Computed values

crystal; space group; case; theory; remark; isotropic ²⁹Si hyperfine coupling a [MHz]; axial ²⁹Si hyperfine coupling b (A∥ = a + 2b) [MHz]
diamond cubic Si; Fd-3m; interstitial Tc, charge 0, spin 1/2, about D2d symmetry, nucleus: Si with 4 Si at 2.35 to 2.36 Å, 8.17 Å from the atom with the most spin, mean of 8 alike; PBEsol on HSE06 geometries; "not a gapped ground state in this method; sensitive to the k-mesh; the isotropic part lacks core polarization"; -4.25; -0.28